DFT results

DFT-LDA run on Ga5PAs2Sb2 (space group R3m), (11-20) surface, 8.2 Å film finished: valence band maximum below the vacuum level = 4.9 eV
PBE0@PBE run on lanthanum lutetium oxide (LaLuO3), (11-20) film, about 8 Å thick (on the ordered crystal's own axes), with Y for the outermost La finished: valence band maximum below the vacuum level = 6.1 eV
DFT-LDA run on GeSc2SeTe3 (100) (space group No. 44), 11.6 Å film finished: valence band maximum below the vacuum level = 5.1 eV
DFT (PBE) run on titanium oxide (TiO2), (110) film, about 13 Å thick finished: valence band maximum below the vacuum level = 7.3 eV
DFT (PBE) run on GeSi3 (space group R3m), (11-20) surface, 9.7 Å film, hydrogen-capped finished: valence band maximum below the vacuum level = 4.6 eV
hybrid DFT (HSE06) run on ordered PtS0.25Se1.75, sheet (remark: doubtful) finished: valence band maximum below the vacuum level = 6.2 eV
WC run on Pt3S2Se4, sheet finished: valence band maximum below the vacuum level = 5.8 eV
LAK run on BiSb3S3Te3, sheet (remark: doubtful) finished: valence band maximum below the vacuum level = 5.4 eV
PBE+D3(BJ) run on Si2CGe (11-20) (space group No. 156), 3.4 Å film finished: valence band maximum below the vacuum level = 4.9 eV
hybrid DFT (HSE06) run on MoSSe, N_S in a sheet, under +1% of biaxial strain in its plane, 1 in 12 (remark: doubtful) finished: valence band maximum below the vacuum level = 5.4 eV
DFT-LDA run on ordered WS0.5Se1.5 (space group No. 31), sheet, 3 layers (remark: doubtful) finished: valence band maximum below the vacuum level = 5.4 eV
revPBE run on BN (space group No. 42), sheet, 2 layers finished: valence band maximum below the vacuum level = 5.7 eV